First-principles data

[r²SCAN+rVV10] a-SiO2 with a surface OH coverage of 4.1 per nm², full inhibitor layer of 1,2-ethanedithiol (bound by ethanedithiol → C2H5S2* + H*, opening a bond of the surface), 1.45 nm² surface unit cell, packing density 3.4 molecules/nm² (remark: one patch of a glass that a learned potential made; sensitive to the site; the slab has a lower form; this layer may not form): highest occupied level of the slab (relative to vacuum) = -5.95 eV, lowest unoccupied level of the slab (relative to vacuum) = -2.16 eV
[HSE06-D3(BJ)//r²SCAN+rVV10] bare bixbyite In2O3(111), 1.78 nm² cell: highest occupied level of the slab (relative to vacuum) = -7.19 eV, lowest unoccupied level of the slab (relative to vacuum) = -4.80 eV
[HSE06//r²SCAN+rVV10] fluorinated monoclinic HfO2(001) carrying 7.6 μ-F per nm², after 5.7 HF per nm² have adsorbed, in-plane supercell area: 1.05 nm2 (remark: a rebuilt layer, which a real surface needn't reach; the starting surface has a lower form): highest occupied level of the slab (relative to vacuum) = -8.74 eV, lowest unoccupied level of the slab (relative to vacuum) = -2.94 eV
[r²SCAN+rVV10] β-Si3N4(0001) with 6.0 NH2 and 6.0 NH per nm², etch step (*N)2(*NH)Sn(NH2) + HF(g) + H2O(g) → (*N)2(*NH)SnF + H2O(g) + NH3(g) (HF replacing NH2, with H2O as the proton's relay; Sn in place of the reacting Si atom), 1.50 nm² cell: highest occupied level of the slab (before the step, relative to vacuum) = -4.24 eV, lowest unoccupied level of the slab (before the step, relative to vacuum) = -0.70 eV, highest occupied level of the slab (after the step, with any gaseous product gone, relative to vacuum) = -4.55 eV, lowest unoccupied level of the slab (after the step, with any gaseous product gone, relative to vacuum) = -0.93 eV
[HSE06//r²SCAN+rVV10] diamond(100)(2×1) + 4.0 O/nm², adsorbed on the bare symmetric-dimer surface, in-plane supercell area: 1.01 nm2 (remark: a rebuilt layer, which a real surface needn't reach; r2SCAN+rVV10 missed its lab check on level shifts; r2SCAN+rVV10's magnetism here may be an artefact): highest occupied level of the slab (relative to vacuum) = -7.45 eV, lowest unoccupied level of the slab (relative to vacuum) = -4.75 eV
[r²SCAN+rVV10] initially bare wurtzite ZnO (10-10) (0.7 nm⁻² O → S), in-plane supercell area: 1.34 nm2: highest occupied level of the slab (relative to vacuum) = -5.93 eV, lowest unoccupied level of the slab (relative to vacuum) = -4.75 eV
[r²SCAN+rVV10] a-Al2O3 with a surface OH coverage of 7.2 per nm², inhibitor layer of (diethylamino)trimethylsilane (bound by SiMe3(NEt2) + H* → SiC3H9* + C4H11N), 1.11 nm² surface unit cell, packing density 0.9 molecules/nm² (remark: one patch of a glass that a learned potential made; the slab has a lower form; this layer may not form): highest occupied level of the slab (relative to vacuum) = -6.45 eV, lowest unoccupied level of the slab (relative to vacuum) = -2.24 eV
[r²SCAN+rVV10] Si(100)(2×1) with two F atoms per dimer (one on each Si), etch step F2(g) → F (on a further Si and a further Si) + F (on the site's neighbour Si), with the surface's Si-Si parted (the first reaction of F2 near the Si-Si dimer bond of (*Si)2(*SiF)SiF; biaxially strained by -2%), lateral cell size: 1.14 nm² (remark: its k-points omit Γ, so the gap may be too wide): highest occupied level of the slab (before the step, relative to vacuum) = -6.60 eV, lowest unoccupied level of the slab (before the step, relative to vacuum) = -5.20 eV
[r²SCAN+rVV10] H-terminated Ge(110) (one H per surface Ge atom), etch step (*Ge)(*GeH)2GeH + HCl(g) → (*Ge)(*GeH)GeHCl + *GeH2 (HCl breaking the Ge-Ge chain bond), lateral cell size: 1.36 nm² (remark: its k-points omit Γ, so the gap may be too wide): highest occupied level of the slab (before the step, relative to vacuum) = -4.97 eV, lowest unoccupied level of the slab (before the step, relative to vacuum) = -2.84 eV
[HSE06//r²SCAN+rVV10] 2D MoS2 (one monolayer thick) after uptake of 8.6 O atoms per nm², in-plane supercell area: 1.40 nm2 (remark: a rebuilt layer, which a real surface needn't reach): highest occupied level of the slab (relative to vacuum) = -7.35 eV, lowest unoccupied level of the slab (relative to vacuum) = -6.75 eV
[r²SCAN+rVV10] 4H-SiC(0001), with one H on each top Si atom, etch step (*C)3SiF + HF(g) + H2O(g) → (*C)2SiF2 + *CH + H2O(g) (HF breaking the Si-C back bond, with H2O as the proton's relay), 0.98 nm² cell (remark: on the hexagonally stacked one of this polytype's two terraces): highest occupied level of the slab (before the step, relative to vacuum) = -6.31 eV, lowest unoccupied level of the slab (before the step, relative to vacuum) = -3.49 eV, highest occupied level of the slab (after the step, with any gaseous product gone, relative to vacuum) = -6.38 eV, lowest unoccupied level of the slab (after the step, with any gaseous product gone, relative to vacuum) = -3.60 eV
[r²SCAN+rVV10] w-CoO(0001) with a bridging OH density of 5.7 × 10¹⁴ cm⁻² (Co native oxide model), full inhibitor layer of pyridine (bound by pyridine → pyridine*), 1.40 nm² surface unit cell, packing density 2.8 molecules/nm² (remark: this layer may not form): highest occupied level of the slab (relative to vacuum) = -2.79 eV, lowest unoccupied level of the slab (relative to vacuum) = -1.80 eV